| Crystal | Space group | System | Functional | Result |
|---|---|---|---|---|
| Ta5Sn | - | (010) film, about 14 Å thick ({110} on the underlying cubic axes), with Nb for the outermost Ta | r²SCAN | near-Fermi-level density of states (DOS, window half-width ≈ 0.2 eV) 0.950 states/eV per atom |
| C3Ti2V | I4/mmm, No. 139 | - | r2SCAN+rVV10 | E_form -0.9 eV atom⁻¹ |